Task: estimate the DFT (r2SCAN) result for Cd2As3P (C2).
Answer: mean bond length at the As site for 4-fold coordination 2.569 Å and mean bond length at the P site for 4-fold coordination 2.473 Å

Q: What does DFT (LDA) give for In2GaAlSbAs3 (Pmm2, orthorhombic)?
A: The mean bond length at the As site for 4-fold coordination is 2.542 Å.